Simulation summary

Crystal & Case & Theory & Remark & Result \\
\hline
the reaction RuF5* + B* → RuF4* + BF* on Ru(0001) & - & RPBE//rev-vdW-DF2 & further bonds break past the saddle & E$_a$ relative to separately adsorbed reactants 0.68 eV \\
reaction HCOOH* + Br* → HCOO* + HBr* on Mo(110) precovered with 5.3 Br per nm² & A = 1.12 nm² & r2SCAN+rVV10//rev-vdW-DF2 & the same calculation in rev-vdW-DF2 missed its lab check on clean surfaces' barriers; the layer rearranges into a higher form than its reference, and a lower one may exist & E$_a$ relative to separately adsorbed reactants 1.42 eV; reverse activation barrier from the separately adsorbed products 0.31 eV; difference in gas-referenced transition-state energy between the covered and clean surfaces (covered − clean) 1.14 eV \\